DFT results

| Formula | Space group | Theory | Result |
|---|---|---|---|
| C$_{8}$H$_{24}$Cu$_{5}$N$_{34}$ | P-1, no. 2 | r²SCAN+rVV10 | mean Bader basin volume V$_{Bader}$ of Cu 10.3 Å³; mean Bader basin volume V$_{Bader}$ of C 8.3 Å³; mean Bader basin volume V$_{Bader}$ of N 13.1 Å³; mean Bader basin volume V$_{Bader}$ of H 5.9 Å³ |
| Y6Mg23Si | Fm-3m | DFT (r2SCAN) | bare conduction-electron plasma energy E$_{p}$ 2.57 eV; energy of the lowest plasmon mode 11.41 eV; −Re(ε)/Im(ε) at a wavelength of 633 nm 0.41; absorptance averaged over the solar spectrum in the opaque limit 30 %; light transmittance τ$_{v}$ of a 10 nm layer 20 %; mean interband ε″ (800–2500 nm) 60 |
| Sr$_{3}$GeO$_{5}$ | P4/ncc, no. 130 | r²SCAN shifted to the HSE06 gap | real part of the refractive index at 589 nm with the electric field perpendicular to c 1.80; refractive index along the c axis at 589 nm 1.82 |
| Cr$_{2}$SeS$_{2}$ | Immm, no. 71 | DFT (r2SCAN) | largest sphere-integrated spin magnetisation 2.75 μ_B |
| SrMgGaSn$_{2}$ | I-4m2, no. 119 | DFT (r2SCAN) | imaginary part of the dielectric constant due to interband transitions at 3 eV 19; imaginary part of the dielectric constant due to interband transitions at 5 eV 5.2 |
| Ba2NiPdZn6 | Fm-3m | DFT (r2SCAN) | highest Zn NQR frequency 10.8 MHz |
| double perovskite Ba$_{2}$DyNbO$_{6}$ | - | DFT (r2SCAN) | mean Bader basin volume V$_{Bader}$ of Ba 23.1 Å³; mean Bader basin volume V$_{Bader}$ of Dy 12.8 Å³; mean Bader basin volume V$_{Bader}$ of Nb 8.7 Å³; mean Bader basin volume V$_{Bader}$ of O 14.0 Å³ |
| RbNa$_{2}$InF$_{6}$ | R3, no. 146 | r²SCAN shifted to the HSE06 gap | long-wavelength refractive index 1.40; electronic dielectric constant 1.95; refractive index at a wavelength of 589 nm 1.40; Δn(λ → ∞) 0.003; double refraction for 589 nm light 0.004; constringence 85 |
| triclinic Na$_{4}$P$_{4}$O$_{12}$·4H$_{2}$O | - | DFT (r2SCAN) | H 1s orbital occupancy per atom 0.4; occupied H 1s band center relative to the valence band maximum -5.84 eV; P 3p orbital occupancy per atom 1.2; occupied P 3p band center relative to the valence band maximum -5.25 eV; O 2p orbital occupancy per atom 5.0; occupied O 2p band center relative to the valence band maximum -2.50 eV |
| Cs$_{8}$Au$_{4}$HCl$_{3}$ | R-3m, no. 166 | r²SCAN+rVV10 | enthalpy of formation -1.0 eV/atom |
| RbNaPdAs | P21/m | hybrid DFT (HSE06) | largest absolute integrated magnetization in any Pd atomic sphere 0.17 μ_B; largest absolute integrated magnetization in any As atomic sphere 0.14 μ_B |
| PuMgRuRh | F-43m, no. 216 | DFT (r2SCAN) | μ_Pu 4.38 μ_B; μ_Ru -0.48 μ_B; μ_Rh -0.23 μ_B |